DFT results

| Crystal | Symmetry | System | Method | Remark | Magnetic moment per atom [Bohr magnetons per atom] |
|---|---|---|---|---|---|
| ErAg2In | Fm-3m | - | HSEsol | - | 0.77 |
| MnRh3Ga2 | P2/m | - | DFT (PBEsol) | - | 0.73 |
| cubic Ba2CaRuO6 | Fm-3m | - | OFR2 | not the ground state | 0.20 |
| Mn3Ir | Pm-3m | (111) surface, 4.1 Å film | HISS | - | 3.40 |
| cubic FeRhCoGa | F-43m | (1 1 0) slab, d_slab = 8.2 Å | HISS | doubtful: the cells may be in different spin or electronic states, so their differences needn't come from the stated change | 1.36 |
| tetragonal ErAu2Sn | I4/mmm | - | HSE12s | - | 0.76 |
| trigonal NiCu5 | P-3m1 | (11-20) slab, d_slab = 7.5 Å | WC | - | 0.05 |
| monoclinic CoAg3Cu2 | C2/m | (1 1 0) slab, d_slab = 10.3 Å | vdW-DF-C09 | - | 0.28 |